Calculated properties

Compound & Case & Functional & Remark & log10(k$_{rev}$/s⁻¹) at 300 °C, per site at unit coverages \\
\hline
reaction Rh(EtCp)(chd)* → Rh(cyclo[CH2CHCHCHCHCH])(EtCp)* + H* on Rh(100) & chd: 1,3-cyclohexadiene & harmonic transition-state theory on r2SCAN+rVV10//rev-vdW-DF2 & the same calculation in rev-vdW-DF2 missed its lab check on barriers; an adsorbate's ring lies on the surface, and has nearly left its metal; a lower path, on which other bonds change too, may exist & -30.8 \\